DFT results

| Formula | System | Method | Remark | Result |
|---|---|---|---|---|
| fragmentation of adsorbed Mo(C₆H₆)₂ into Mo(C₆H₆) and C₆H₆ adspecies on Si-terminated Mo₃Si(110) | - | harmonic transition-state theory on r2SCAN+rVV10//rev-vdW-DF2 | the same calculation in rev-vdW-DF2 missed its lab check on barriers; the path may rise further; only an estimate, as no saddle converged | log10 of the rate constant of the forward reaction in s⁻¹ at 200 °C -10.8; log10 of the rate constant of the forward reaction in s⁻¹ at 300 °C -6.5; log10 of the rate constant of the forward reaction in s⁻¹ at 400 °C -3.5; lg(k_rev/s⁻¹) at 300 °C, site-normalised, unit coverages -27.0; reactive sticking coefficient at 300 °C (log10) -13.6 |
| reaction AlH2(dmap)* → AlH2* + dmap* on Al/Ni-terminated NiAl(110) | dmap: 1-dimethylamino-2-propoxide | harmonic transition-state theory on r2SCAN+rVV10//rev-vdW-DF2 | the same calculation in rev-vdW-DF2 missed its lab check on barriers; only an estimate, as no saddle converged | log10 of the rate constant of the forward reaction in s⁻¹ at 200 °C -3.5; log10 of the rate constant of the forward reaction in s⁻¹ at 300 °C -0.6; log10 of the rate constant of the forward reaction in s⁻¹ at 400 °C 1.5; lg(k_rev/s⁻¹) at 300 °C, site-normalised, unit coverages 6.0; reactive sticking coefficient at 300 °C (log10) 0.0 |
| dissociation step *SiF(CH₃)₂ → *SiFCH₃ + *CH₃ on the (110) facet of Mo | - | harmonic transition-state theory on rev-vdW-DF2 | this method missed its lab check on barriers | log10 of the rate constant of the forward reaction in s⁻¹ at 200 °C 8.0; log10 of the rate constant of the forward reaction in s⁻¹ at 300 °C 8.9; log10 of the rate constant of the forward reaction in s⁻¹ at 400 °C 9.5; lg(k_rev/s⁻¹) at 300 °C, site-normalised, unit coverages 5.9 |
| CH₃C(C)C(C)CH₂* + O* → CH₂C(C)C(C)CH₂* + OH* step on the (101̄5) surface of Ru | - | harmonic transition-state theory on RPBE//rev-vdW-DF2 | - | log10 k_fwd (s⁻¹ per site, unit coverages) at 200 °C -5.2; log10 k_fwd (s⁻¹ per site, unit coverages) at 300 °C -2.1; log10 k_fwd (s⁻¹ per site, unit coverages) at 400 °C 0.1; lg(k_rev/s⁻¹) at 300 °C, site-normalised, unit coverages 1.4 |
| formation of Al(CH₃CH(CH₂)CH₃)* and acac* from Al(CH₃CH(CH₂)CH₃)(acac)* on the Al/Sc-terminated (111) facet of Al₃Sc | acac: acetylacetonate | harmonic transition-state theory on optB88-vdW//rev-vdW-DF2 | the same calculation in rev-vdW-DF2 missed its lab check on barriers; DFT didn't follow the whole path | log10 of the rate constant of the forward reaction in s⁻¹ at 200 °C 7.5; log10 of the rate constant of the forward reaction in s⁻¹ at 300 °C 8.4; log10 of the rate constant of the forward reaction in s⁻¹ at 400 °C 9.1; lg(k_rev/s⁻¹) at 300 °C, site-normalised, unit coverages 8.8 |
| I2* dissociation into 2 I* on the Si-terminated (112) surface of tetragonal WSi₂ | - | harmonic transition-state theory on r2SCAN+rVV10//rev-vdW-DF2 | the same calculation in rev-vdW-DF2 missed its lab check on barriers; the saddle is mainly another motion than the bond's breaking | log10 of the rate constant of the forward reaction in s⁻¹ at 200 °C 11.6; log10 of the rate constant of the forward reaction in s⁻¹ at 300 °C 11.7; log10 of the rate constant of the forward reaction in s⁻¹ at 400 °C 11.8; lg(k_rev/s⁻¹) at 300 °C, site-normalised, unit coverages -7.6; reactive sticking coefficient at 300 °C (log10) 0.0 |
| elementary step AlHBr₂* + * → AlBr₂* + H* on Al₃Ti(110) with Al termination | - | harmonic transition-state theory on optB88-vdW//rev-vdW-DF2 | the same calculation in rev-vdW-DF2 missed its lab check on barriers | log10 of the rate constant of the forward reaction in s⁻¹ at 200 °C 9.5; log10 of the rate constant of the forward reaction in s⁻¹ at 300 °C 10.2; log10 of the rate constant of the forward reaction in s⁻¹ at 400 °C 10.7; lg(k_rev/s⁻¹) at 300 °C, site-normalised, unit coverages 10.4; reactive sticking coefficient at 300 °C (log10) 0.0 |
| CH₃CHC(O)CHCHC* + O* → CH₂CHC(O)CHCHC* + OH* step on the (211) surface of Rh | - | harmonic transition-state theory on rev-vdW-DF2 | this method missed its lab check on barriers | log10 k_fwd (s⁻¹ per site, unit coverages) at 200 °C 0.3; log10 k_fwd (s⁻¹ per site, unit coverages) at 300 °C 2.4; log10 k_fwd (s⁻¹ per site, unit coverages) at 400 °C 3.8; lg(k_rev/s⁻¹) at 300 °C, site-normalised, unit coverages -1.4 |
| cyclo[C(O)CH₂CHCHCHCHCH₂CH]* → cyclo[C(O)CH₂CHCHCHCHCHCH]* + H* on Cu(111) | - | harmonic transition-state theory on optB88-vdW//rev-vdW-DF2 | the same calculation in rev-vdW-DF2 missed its lab check on barriers | log10 of the rate constant of the forward reaction in s⁻¹ at 200 °C 4.6; log10 of the rate constant of the forward reaction in s⁻¹ at 300 °C 6.1; log10 of the rate constant of the forward reaction in s⁻¹ at 400 °C 7.2; lg(k_rev/s⁻¹) at 300 °C, site-normalised, unit coverages 5.8 |
| CH₃N(CH₃)CH₂CHN(CH₂)CH₃(a) → CH₃N(CH₃)CH₂CHN(CH)CH₃(a) + H(a) on CoAl(110)-Al/Co | - | harmonic transition-state theory on optB88-vdW//rev-vdW-DF2 | the same calculation in rev-vdW-DF2 missed its lab check on barriers | log10 of the rate constant of the forward reaction in s⁻¹ at 200 °C 8.2; log10 of the rate constant of the forward reaction in s⁻¹ at 300 °C 9.1; log10 of the rate constant of the forward reaction in s⁻¹ at 400 °C 9.8; lg(k_rev/s⁻¹) at 300 °C, site-normalised, unit coverages 4.3 |
| Mo(NH₂)Cl₅* decomposition to Mo(NH₂)Cl₄* + Cl* over Mo/N-terminated β-Mo₂N(001) | - | harmonic transition-state theory on optB88-vdW//rev-vdW-DF2 | the same calculation in rev-vdW-DF2 missed its lab check on barriers | log10 of the rate constant of the forward reaction in s⁻¹ at 200 °C 10.9; log10 of the rate constant of the forward reaction in s⁻¹ at 300 °C 11.3; log10 of the rate constant of the forward reaction in s⁻¹ at 400 °C 11.6; lg(k_rev/s⁻¹) at 300 °C, site-normalised, unit coverages -14.1 |
| dissociation step *W(CO)₅ → *W(CO)₄ + *CO on the (110) facet of W | - | harmonic transition-state theory on r2SCAN+rVV10//rev-vdW-DF2 | the same calculation in rev-vdW-DF2 missed its lab check on barriers | log10 of the rate constant of the forward reaction in s⁻¹ at 200 °C 9.7; log10 of the rate constant of the forward reaction in s⁻¹ at 300 °C 10.2; log10 of the rate constant of the forward reaction in s⁻¹ at 400 °C 10.6; lg(k_rev/s⁻¹) at 300 °C, site-normalised, unit coverages 8.0 |